Relaxed structures from a DFT study of the reaction Si3H8* → SiH3SiH2* + SiH3* on Ni-terminated δ-Ni2Si(100) (axes b < a < c) precovered with 5.7 Cl per nm²

They can include metastable forms and reference structures, such as a clean host or a free molecule. Learned potentials proposed many of the starting structures, and made any amorphous part.

A slab (Cl6Ni48Si24), relaxed in rev-vdW-DF2 with the first 32 atoms held:
78
Lattice="10.2355 0 0 -0.551 10.2207 0 0 0 25" pbc="T T F"
Ni 0.311 1.679 6
Ni 7.85 4.234 6
Ni 5.154 6.789 6
Ni 2.457 9.344 6
Ni 4.737 0.949 6.646
Ni 2.041 3.504 6.646
Ni 9.58 6.059 6.646
Ni 6.883 8.614 6.646
Si 9.008 0.055 6.872
Si 6.311 2.61 6.872
Si 3.615 5.165 6.872
Si 0.918 7.72 6.872
Si 2.542 1.332 7.232
Si -0.155 3.887 7.232
Si 7.384 6.443 7.232
Si 4.687 8.998 7.232
Ni 8.507 2.226 7.459
Ni 5.81 4.782 7.459
Ni 3.114 7.337 7.459
Ni 0.417 9.892 7.459
Ni 6.777 0.401 8.104
Ni 4.081 2.956 8.104
Ni 1.384 5.511 8.104
Ni 8.923 8.067 8.104
Ni 0.762 2.154 8.508
Ni 8.3 4.709 8.508
Ni 5.604 7.264 8.508
Ni 2.907 9.819 8.508
Ni 9.268 0.329 9.154
Ni 6.571 2.884 9.154
Ni 3.874 5.439 9.154
Ni 1.178 7.994 9.154
Si 4.986 1.211 9.311
Si 2.299 3.762 9.296
Si 9.83 6.324 9.284
Si 7.127 8.886 9.296
Si 8.743 2.478 9.771
Si 6.048 5.031 9.771
Si 3.352 7.588 9.767
Si 0.655 10.143 9.768
Ni 2.773 1.58 9.915
Ni 0.089 4.145 9.888
Ni 7.628 6.7 9.888
Ni 4.923 9.242 9.915
Ni 7.149 0.847 10.533
Ni 4.506 3.352 10.533
Ni 1.842 5.947 10.579
Ni 9.333 8.547 10.579
Ni 0.367 1.678 11.08
Ni 7.926 4.314 11.06
Ni 5.15 6.845 11.08
Ni 2.454 9.341 11.079
Ni 4.686 0.895 11.539
Ni 1.995 3.495 11.525
Ni 9.581 6.061 11.519
Ni 6.876 8.568 11.526
Si 0.881 7.681 11.915
Si 8.947 0.015 12.011
Si 3.578 5.102 12.011
Si 6.236 2.53 12.149
Ni 8.463 2.205 12.155
Si -0.187 3.864 12.242
Ni 5.791 4.736 12.156
Si 7.363 6.408 12.242
Si 2.484 1.282 12.263
Si 4.64 8.937 12.263
Ni 3.067 7.294 12.445
Ni 0.377 9.842 12.445
Ni 6.784 0.375 12.89
Ni 4.054 2.962 12.89
Ni 1.385 5.523 13.037
Ni 8.936 8.067 13.037
Cl 2.964 1.812 14.445
Cl 0.111 4.183 14.419
Cl 7.666 6.724 14.419
Cl 5.145 9.445 14.445
Cl 2.566 6.76 14.569
Cl -0.13 9.316 14.568
